DFT results

the reaction SiClOCH3* → CH3O* + SiCl* on Si-terminated TaSi2(10-12) by rev-vdW-DF2 => r(O···Si) of the scissile bond in the transition structure 2.29 Å, TS imaginary mode frequency with a frozen slab (absolute value) 102 cm⁻¹, net Bader charge of the adsorbate at the transition state -0.90 e, zero-point energy contribution to the forward activation barrier -0.02 eV
RhSb (Pnma), relaxed using the r2SCAN functional, b the shortest axis and c the longest by r2SCAN+SOC => ⟨v$_F$⟩ 5.17 ×10⁵ m/s
rutile-structured TiO$_2$, (101) film at +3% biaxial strain, space group P1, the ideal rutile cell's axes by PBEsol (remark: the same calculation in r2SCAN+rVV10 missed its lab check; r2SCAN+rVV10 missed a lab check of how strain shifts anatase's soft mode; undoped rutile TiO2 comes out much too soft) => frequency of the soft mode polarized along a 96 cm⁻¹, ω$_{soft}$ (E ∥ b) 87 cm⁻¹, ω$_{soft}$ (E ∥ c) 96 cm⁻¹, soft-mode fraction of the ionic dielectric constant along a 0.56, soft-mode share of the b-axis lattice permittivity 0.14, Δε$_{soft}$/ε$_{ion}$ along c 0.56
O-vacancy defect near the interface of an amorphous Al$_2$O$_3$ film on amorphous InGa$_3$Zn$_2$O$_8$, 1.9 Å into the amorphous Al2O3 from interface 2, total charge +1, reaction: H in the O vacancy → the vacancy + H on a nearby anion by r2SCAN + harmonic transition-state theory (remark: one path at one site in one model; only H's modes are counted; no tunnelling; not checked against measurements) => k$_f$,H/k$_f$,D at 125 °C 2.0, k$_f$,H/k$_f$,D at 400 °C 1.6, k$_H$/k$_D$ for the reverse reaction at 125 °C 4.7, k$_H$/k$_D$ for the reverse reaction at 400 °C 2.6
H-transfer step from adsorbed Ir(CH$_2$CHCH$_2$)(CO)$_3$ to the Ir(111) surface, Ir(CH$_2$CHCH$_2$)(CO)$_3$* → Ir(CH$_2$CCH$_2$)(CO)$_3$* + H* by RPBE//rev-vdW-DF2 (remark: this method puts whole depositions too far uphill; a bond is so stretched that an adsorbate may be little more than its pieces; a ligand is bound by another atom than usual) => reaction energy with each species adsorbed separately -0.18 eV
Y3InC (Pm-3m), r2SCAN structure by r²SCAN (remark: its Fermi surface is small, so slight doping could change this greatly) => G/A (ballistic) across (001) 0.0294 ×10¹⁵ S/m², G/A (ballistic) across (110) 0.0267 ×10¹⁵ S/m², G/A (ballistic) across (111) 0.0272 ×10¹⁵ S/m²
pair of neutral Ne and Rb atoms in vacuum, state: lowest found, energy reference: free atoms by scalar-relativistic MP2 (remark: not checked against measurements) => pair interaction energy at an interatomic distance of 1.1 Å 46.81 eV, pair interaction energy at an interatomic distance of 1.2 Å 33.18 eV, pair interaction energy at an interatomic distance of 1.3 Å 23.67 eV, pair interaction energy at an interatomic distance of 1.4 Å 16.77 eV, pair interaction energy at an interatomic distance of 1.5 Å 11.76 eV, pair interaction energy at an interatomic distance of 1.6 Å 8.160 eV
hydrogen-doped In$_2$O$_3$ (Ia-3) containing 9.5×10²⁰ cm⁻³ of substitutional H_O (2.08% of that sublattice), neutral dopants in a periodic supercell, undoped r2SCAN lattice parameters, without SOC by HSE06 on r2SCAN geometries (remark: not checked against measurements) => shift of the valence band maximum on doping, referenced to the host atomic cores -0.025 eV, band-unfolding weight of the VBM state 96 %, atom-projected weight of H at the valence band edge E$_V$ 0.1 %, E$_C$(doped) − E$_C$(undoped) with the host cores aligned 0.114 eV, unfolded weight at the conduction band edge E$_c$ 93 %, H contribution to the conduction band minimum 2.4 %
lithium and indium co-doped zinc blende ZnO, 8.33 at.% Li and 8.33 at.% In on the cation sublattice, zero external stress, random alloy modelled by one Zn$_{40}$Li$_4$In$_4$O$_{48}$ SQS by LDA (remark: not checked against measurements) => total energy difference with respect to the wurtzite phase 5.7 meV per formula unit
NEt3 adsorbed on hydroxylated monoclinic ZrO2(-111), with 4.5 bridging OH per nm², coverage 0.75 per nm², intact by RPBE-D3//r2SCAN+rVV10 (remark: not checked against measurements) => adsorption energy (negative if bound) -0.85 eV
C vacancy near the interface of SiO$_2$ on the (0001) and (000-1) faces of 4H-SiC, 3.8 Å from the SiO$_2$/4H-SiC(0001) Si-face interface (interface 1), on the 4H-SiC side by r²SCAN (remark: one site in one model; the same calculation in HSE06 missed its lab check) => E$_t$ − E$_v$ (+2/+1), 4H-SiC 0.97 eV, E$_t$ − E$_v$ (+1/0), 4H-SiC 1.32 eV, E$_t$ − E$_v$ (0/-1), 4H-SiC 2.09 eV, E$_t$ − E$_v$ (-1/-2), 4H-SiC 2.21 eV
non-crystalline InGaZnO$_4$ formed by cooling at 3 kelvin per picosecond, H atom (of a hydroxyl; nearest O at 0.990 and 1.70 Å; its O has Zn at 1.94 Å (which has 4 O), In at 2.11 Å (5 O)) at interstitial H (charge +1; as a hydroxyl; nearest metals Zn at 2.5 Å, In at 2.6 Å, Ga at 2.9 Å, Zn at 2.9 Å and Zn at 3.1 Å) by r²SCAN (remark: such values missed their lab check, which had only other elements; a learned potential made the glass; includes a lasting rearrangement of the glass) => quadrupolar coupling C_Q(²H) 0.214 MHz, EFG asymmetry parameter η 0.04
transition state in the aqueous oxidation of the Si-H bond of Si(SiH3)3-H (a cluster model of silicon) by H2O2 with HF, 3 further explicit waters, etchant at 1 mol/L, its parts already together, one-step oxidation; at this point: Si-O forms, H-O forms, Si-H breaks, O-O breaks and 4 H transfers by B3LYP-D4/C-PCM => internuclear distance of the scissile Si–H bond to the leaving group 1.602 Å, magnitude of the unstable-mode frequency 928 cm⁻¹, forming Si–O bond distance 2.898 Å, angle θ between the incipient bond and the bond to the leaving group (LG) 10 deg
Al$_2$O$_3$ bulk (R-3c), etch reaction 1/2 Al2O3(s) + 3 HCOOH(g) → Al(HCOO)3(g) + 1.5 H2O(g) by HSE06-D3(BJ)//r2SCAN+rVV10 (remark: only r2SCAN+rVV10 has a lab check's verdict) => overall reaction energy per atom removed 0.96 eV
SiHCl$_3$* dissociation into SiCl$_3$* and H* on the Si-terminated (112) surface of tetragonal MoSi$_2$ with 16.9 preadsorbed F atoms per nm², surface cell area 1.24 nm² by optB88-vdW//rev-vdW-DF2 (remark: not checked against measurements; the surface itself rearranges; the layer rearranges into a higher form than its reference, and a lower one may exist; may include a further rebuilding of the surface) => reaction energy with each species adsorbed separately 1.17 eV
[TiCl(OH)$_4$(H$_2$O)]⁻(aq), octahedral, spin multiplicity 1 by B3LYP-D4/C-PCM with 12 explicit outer waters => mean bond length ⟨Ti–Cl⟩ 2.820 Å, average Ti–O(hydroxide) bond length 1.864 Å, mean bond length ⟨Ti–O$_w$⟩ 2.505 Å, H-bond count with outer waters (solute as donor) 4, number of hydrogen bonds donated to the solute by outer-shell water molecules 8